Simulation summary

Q: What does r2SCAN+SOC give for a neutral Y vacancy (site 2 of 2) in Y8InSn5 (I-4) (28-atom cell, from the pure elements) (remark: doubtful: it includes the strain energy of another functional's geometry)?
A: The formation energy E_f is 3.05 eV.

Q: What does PET-OMat-S (machine-learned potential) give for the (10-10) GaAl2As3 surface (P6_3mc, hexagonal) (6.9 Å thick)?
A: The E_surf is 0.57 J/m2.